Simulation summary

Na2O7Se2 (11-2) surface [C2/c] by r2SCAN => surface formation energy 0.28 J/m2
TaFeAl2 [C2/m] by r2SCAN => net spin moment 0.00 Bohr magnetons per atom
O2TeZn3 [Pm] by r2SCAN+rVV10 => ΔHf -1.23 eV atom⁻¹
Bi2SSe2 [Pnma] by r2SCAN+rVV10 => theoretical density 7.33 g/cc, formation energy with respect to competing phases 13 meV/atom, cohesive energy Ec 3.15 eV atom⁻¹